First-principles data

α-cristobalite SiO2(101) surface with 4.9 single silanol groups per nm², adsorbed product of the step O-Si(nPr)Cl2* + H → O-Si(nPr)Cl* + HCl (earlier: Si(nPr)Cl3 binds at O-H and loses Cl as HCl), adsorbed at an areal density of 0.61/nm² | r²SCAN on r²SCAN+rVV10 geometries (remark: the product may have lower forms) | vacuum level with the adsorbate relative to that of the adsorbate-free surface -0.13 eV
a-HfO2 functionalized with OH at 6.7 groups/nm², reacted ClF3 (split into ClF (with no bond to the surface) and 2 × F (on Hf)), adsorbed at an areal density of 0.84/nm² | r²SCAN on r²SCAN+rVV10 geometries (remark: one small patch, and a learned potential made the glass; other products may be lower) | vacuum level with the adsorbate relative to that of the adsorbate-free surface 0.84 eV